Simulation summary

- FeCo8 (I4/mmm), -2% uniaxial strain along [110]: r2SCAN magnetization M 1.90 μB/atom